Calculated properties

With DFT-r2SCAN, we obtain for a neutral vacancy on the In sublattice (V_In) in In2Se (P63/mmc, No. 194) (24-atom cell) a density of states within about 0.4 eV of the Fermi energy of 0.195 states/eV per atom.

With DFT-r2SCAN, we obtain for Sb on the Pd site (Sb_Pd) in PdSe2 (Pa-3, No. 205) (1 in 8) a density of states within about 0.4 eV of the Fermi energy of 0.531 states/eV per atom.

With SG4, we obtain for Rh2MoO6 (P42/mnm, No. 136) a density of states within about 0.4 eV of the Fermi energy of 0.398 states/eV per atom.

With DFT-HSE06, we obtain for Pb on the Hf site (Pb_Hf) in HfTa2NbC4 (R3m, No. 160) (1 in 4) a density of states within about 0.4 eV of the Fermi energy of 0.263 states/eV per atom.

With DFT-PBEsol, we obtain for the neutral O self-interstitial (O_i) in CaV4O8 (P1, No. 1) (26-atom cell) a density of states within about 0.4 eV of the Fermi energy of 0.496 states/eV per atom, a spin polarisation near the Fermi level of 61.88 %, a net spin magnetic moment per cell of 9.989 μ_B and a largest atomic spin magnetic moment of 1.221 μ_B.

With HISS, we obtain for La3SnSb2 (Immm, No. 71) a density of states within about 0.4 eV of the Fermi energy of 0.435 states/eV per atom.

With r2SCAN+SOC, we obtain for CuGe (P63/mmc, No. 194) a density of states within about 0.4 eV of the Fermi energy of 0.312 states/eV per atom.

With HISS, we obtain for P substituting for Te (7-fold site) in Sc7Si2Te2 (Imm2) (1 in 6) a density of states within about 0.4 eV of the Fermi energy of 0.556 states/eV per atom.

Calculations on Mg3Ag4Al (I4/mmm) with SOGGA yield a density of states within about 0.4 eV of the Fermi energy of 0.237 states/eV per atom.

With DFT-PBEsol, we obtain for TaNi (P4/mmm, No. 123) a density of states within about 0.4 eV of the Fermi energy of 0.911 states/eV per atom.

Calculations on Nb8As3P5 (Cmm2, No. 35) with DFT-PBEsol yield a density of states within about 0.4 eV of the Fermi energy of 0.268 states/eV per atom.

Calculations on Pt2AuCu (P63/mmc, No. 194) with WC yield a density of states within about 0.4 eV of the Fermi energy of 0.657 states/eV per atom.

With DFT-PBEsol, we obtain for Hf on the Zr site (Hf_Zr) in CrZrCN (R3m, No. 160) (14.3% Hf) (remark: not the ground state) a density of states within about 0.4 eV of the Fermi energy of 0.567 states/eV per atom, a spin polarisation near the Fermi level of 48.32 %, a net spin magnetic moment per cell of 15.11 μ_B and a largest atomic spin magnetic moment of 1.982 μ_B.

With DFT-PBEsol, we obtain for Cu3PtCo4O8 (R-3m) (remark: doubtful) a density of states within about 0.4 eV of the Fermi energy of 0.430 states/eV per atom.

With DFT-HSE06, we obtain for Ga on the Si site (Ga_Si) (site 5 of 5) in PtNi3Si5 (P3m1, No. 156) (1 in 20) a density of states within about 0.4 eV of the Fermi energy of 0.230 states/eV per atom.

With BEEF-vdW, we obtain for Hg substituting for In in La2InBi5 (Cmmm) (1 in 4) a density of states within about 0.4 eV of the Fermi energy of 0.639 states/eV per atom.

Calculations on a neutral Al vacancy in Ba2CaPt7Al2 (R-3m) (48-atom cell) with DFT-HSE06 yield a density of states within about 0.4 eV of the Fermi energy of 0.303 states/eV per atom.

With DFT-r2SCAN, we obtain for a neutral Cr-on-Al antisite (next to 12 Al) in CrAl7 (Fm-3m) (32-atom cell) a density of states within about 0.4 eV of the Fermi energy of 0.408 states/eV per atom, a spin polarisation near the Fermi level of 6.58 % and a largest atomic spin magnetic moment of 3.361 μ_B.

With mBEEF, we obtain for VPdAu (C2/c, No. 15) a density of states within about 0.4 eV of the Fermi energy of 0.725 states/eV per atom.

With AM05, we obtain for Fe substituting for Nb in Nb3S4 (P63/m) (1 in 12) a density of states within about 0.4 eV of the Fermi energy of 0.438 states/eV per atom, a spin polarisation near the Fermi level of -3.15 %, a net spin magnetic moment per cell of 2.452 μ_B and a largest atomic spin magnetic moment of 2.531 μ_B.

With optPBE-vdW, we obtain for a neutral vacancy on the Cu sublattice (V_Cu) in Rh3Cu (C2/m, No. 12) (32-atom cell) a density of states within about 0.4 eV of the Fermi energy of 1.481 states/eV per atom.

With optB88-vdW, we obtain for Mn on the Ta site (Mn_Ta) in TaMoN (P4/nmm, No. 129) (1 in 8) a density of states within about 0.4 eV of the Fermi energy of 0.338 states/eV per atom, a spin polarisation near the Fermi level of 12.71 %, a net spin magnetic moment per cell of 3.894 μ_B and a largest atomic spin magnetic moment of 3.628 μ_B.

With DFT-r2SCAN, we obtain for Na on the Ca site (Na_Ca) in SrCaSi4 (P-3m1, No. 164) (1 in 4) a density of states within about 0.4 eV of the Fermi energy of 0.170 states/eV per atom.

Calculations on Pb on the Si site (Pb_Si) in NpNi2Si2 (I4/mmm, No. 139) (1 in 16) with DFT-r2SCAN yield a density of states within about 0.4 eV of the Fermi energy of 0.821 states/eV per atom, a spin polarisation near the Fermi level of -7.25 %, a net spin magnetic moment per cell of 1.884 μ_B and a largest atomic spin magnetic moment of 3.713 μ_B.

Calculations on Rb on the Sr site (Rb_Sr) (site 2 of 2) in Sr3Ti2RuO9 (P-3m1, No. 164) (1 in 6) with DFT-PBEsol yield a density of states within about 0.4 eV of the Fermi energy of 0.212 states/eV per atom, a spin polarisation near the Fermi level of -15.06 %, a net spin magnetic moment per cell of 4.965 μ_B and a largest atomic spin magnetic moment of 1.382 μ_B.

With DFT-r2SCAN, we obtain for Au2Ag4InSn3 (Amm2, No. 38) a density of states within about 0.4 eV of the Fermi energy of 0.350 states/eV per atom.

With DFT-PBEsol, we obtain for Au4In3Sb (Pmm2) a density of states within about 0.4 eV of the Fermi energy of 0.343 states/eV per atom.

Calculations on Sr on the Y site (Sr_Y) in YRhAu2 (P4/mmm, No. 123) (1 in 8) with DFT-r2SCAN (remark: doubtful) yield a density of states within about 0.4 eV of the Fermi energy of 0.153 states/eV per atom.

Calculations on P substituting for Te (site 3 of 3) in SnPt3S5Te3 (P1) (1 in 6) with r2SCAN+D3(BJ) yield a density of states within about 0.4 eV of the Fermi energy of 0.244 states/eV per atom.

Calculations on Mn2Fe3Ni7 (F222, No. 22) with DFT-HSE06 yield a density of states within about 0.4 eV of the Fermi energy of 0.237 states/eV per atom, a spin polarisation near the Fermi level of -8.57 % and a largest atomic spin magnetic moment of 3.890 μ_B.

Calculations on Si on the Ga site (Si_Ga) in Co2Ga2Sn (P-3m1, No. 164) (25% Si) with mBEEF yield a density of states within about 0.4 eV of the Fermi energy of 0.571 states/eV per atom.

Calculations on Cs2PbPdCl6 (Fm-3m, No. 225) with DFT-PBEsol yield a density of states within about 0.4 eV of the Fermi energy of 0.344 states/eV per atom.